Computed values

BeS<sub>2</sub> (No. 66)
functional: DFT-PBEsol
minimum optical phonon frequency ω<sub>min</sub> at the Γ point (imaginary modes negative): 120.0 1/cm

Ga<sub>2</sub>AlAs<sub>3</sub> (No. 156)
functional: PET-OMat-S (machine-learned potential)
minimum optical phonon frequency ω<sub>min</sub> at the Γ point (imaginary modes negative): 54.72 1/cm

ordered Cd<sub>0.75</sub>Hg<sub>0.25</sub>Se<sub>0.5</sub>Te<sub>0.5</sub> (No. 156)
functional: Stillinger-Weber (force field)
minimum optical phonon frequency ω<sub>min</sub> at the Γ point (imaginary modes negative): 34.14 1/cm

rhombohedral tungsten(IV) sulfide, +2% biaxial strain in the (10-10) plane
functional: SevenNet-l3i5+D3(BJ) (machine-learned potential)
minimum optical phonon frequency ω<sub>min</sub> at the Γ point (imaginary modes negative): 240.6 1/cm

CoNiSi<sub>2</sub> (No. 123), -2.4% biaxial strain in the (100) plane
functional: GFN1-xTB (tight binding)
minimum optical phonon frequency ω<sub>min</sub> at the Γ point (imaginary modes negative): 56.45 1/cm

elemental tin (No. 194)
functional: GFN1-xTB (tight binding)
minimum optical phonon frequency ω<sub>min</sub> at the Γ point (imaginary modes negative): 24.47 1/cm

alpha-Ti (P63/mmc)
functional: DFT-r2SCAN
minimum optical phonon frequency ω<sub>min</sub> at the Γ point (imaginary modes negative): 147.6 1/cm

ordered Sc<sub>0.75</sub>Al<sub>0.25</sub>N (No. 47), -0.75% biaxial strain in the (100) plane
functional: DFT-PBEsol
minimum optical phonon frequency ω<sub>min</sub> at the Γ point (imaginary modes negative): 154.5 1/cm

cubic perovskite SrNbO<sub>3</sub>, -0.5% uniaxial strain along [110]
functional: PET-OMAD-S (machine-learned potential)
minimum optical phonon frequency ω<sub>min</sub> at the Γ point (imaginary modes negative): 73.84 1/cm

Ga<sub>2</sub>ScAlO<sub>6</sub> (No. 146)
functional: DFT-PBE
minimum optical phonon frequency ω<sub>min</sub> at the Γ point (imaginary modes negative): 162.4 1/cm
average high-frequency dielectric constant: 4.267
polarization-averaged long-wavelength refractive index: 2.066
extraordinary minus ordinary refractive index: -0.056

MoSSe, sheet
functional: Stillinger-Weber (force field)
minimum optical phonon frequency ω<sub>min</sub> at the Γ point (imaginary modes negative): 134.1 1/cm

RuCo3 (Cmmm)
functional: MACE-MPA-0 (machine-learned potential)
minimum optical phonon frequency ω<sub>min</sub> at the Γ point (imaginary modes negative): 91.85 1/cm

Al<sub>3</sub>PAs<sub>2</sub> (No. 156)
functional: DFT-PBEsol
minimum optical phonon frequency ω<sub>min</sub> at the Γ point (imaginary modes negative): 65.38 1/cm
average high-frequency dielectric constant: 9.108

In<sub>5</sub>BN<sub>6</sub> (No. 157)
functional: GFN1-xTB (tight binding)
minimum optical phonon frequency ω<sub>min</sub> at the Γ point (imaginary modes negative): 80.87 1/cm

marcasite FeTe2 (Pnnm), +2% uniaxial strain along [010], other dimensions held
functional: DFT-PBE
minimum optical phonon frequency ω<sub>min</sub> at the Γ point (imaginary modes negative): 108.8 1/cm

ordered Si<sub>0.5</sub>Ge<sub>0.5</sub> (No. 156), at 2 GPa
functional: Tersoff (force field)
minimum optical phonon frequency ω<sub>min</sub> at the Γ point (imaginary modes negative): 104.2 1/cm